First-principles data

compound, space group, theory, remark, enthalpy of formation [eV per atom]
ZrPd4Zn5, P4/mmm, MACE-MPA-0 (machine-learned potential), -, -0.51
Pt3Al2, P63/mmc, PET-OMat-S (machine-learned potential), -, -0.86
Ba1 Sn2 Te3, Pmc2_1, r2SCAN, -, -0.83
ordered PbS0.5Se0.5, I4_1/amd, HSE06, -, -0.58
Au2 Ba1 Ga1 Si1, P4/nmm, r²SCAN-L, doubtful: it includes the strain energy of another functional's geometry, -0.50
Nb4 S2 Se2 Ta1, C2/m, rev-vdW-DF2, doubtful: it includes the strain energy of another functional's geometry, -0.83
La1 O6 Sb1 Sn1, P312, MACE-MPA-0 (machine-learned potential), -, -2.33
C4 Sc2 Zr3, C2/m, r²SCAN+SOC, doubtful: it includes the strain energy of another functional's geometry, -0.91
Co2 Fe3 Ni3, P4mm, HSE06, doubtful: it includes the strain energy of another functional's geometry, -0.04
Ga1 Hf4 Si1, I422, HSE06, -, -0.63
CsRbHgTe, P4222, HSE06, -, -0.84
ordered Cd0.5Zn0.5Se0.875Te0.125, P3m1, r2SCAN, -, -0.73
Ba1 Sn2 Zn1, Cmcm, PET-MAD-S 1.6 (machine-learned potential), -, -0.56
La4 O4 S1 Se3, Cm, PBEsol, -, -2.68
Al1 Ge4 Pb2 Sn1 Ti8, C2/m, PBEsol, -, -0.26
Cr1 Pt5, P4/mmm, PET-OMat-S (machine-learned potential), -, -0.13
Sc4Sb2PS, Cmmm, HSE06, -, -1.41
TlNiGaF6, P312, HSE06, -, -2.51
Cu1 F6 Zr1, C2/m, SevenNet-0 (machine-learned potential), -, -2.80
MgIn3Sn2, Cmmm, r2SCAN, -, 0.03
ordered CsPbI0.5Br2.5, Cm, PBEsol, -, -1.38
BaZn2Sb2, P4/nmm, HSE06, doubtful: it includes the strain energy of another functional's geometry, -0.55
ScZrCoGe2, C2/m, HSE06, -, -0.72
Ag1 Cu1 La2, P4/mmm, r2SCAN, -, -0.19
Ba1 Bi1 Cd1 F1, P4/nmm, GAM, doubtful: it includes the strain energy of another functional's geometry, -1.57
Ag4 Au2 In1 Sn3, Amm2, HSE06, doubtful: it includes the strain energy of another functional's geometry, 0.02
La4 Se5 Sr1, I4/mmm, PET-OMAD-S (machine-learned potential), -, -1.90
Cu1 In1 Se3 Sr1, P2_1/m, r²SCAN+D3(BJ)-ATM, -, -1.12
La1 Sb6 Y5, C2/m, optPBE-vdW, doubtful: it includes the strain energy of another functional's geometry, -1.22
ordered LiAl0.5Ga0.5Te0.5Se1.5, P1, PBEsol, -, -0.87
ordered Sr0.5Ca1.5CuSb, P-4m2, PBEsol, -, -0.53
Ba5Mg4Ga, P4/mmm, r²SCAN+SOC, doubtful: it includes the strain energy of another functional's geometry, -0.12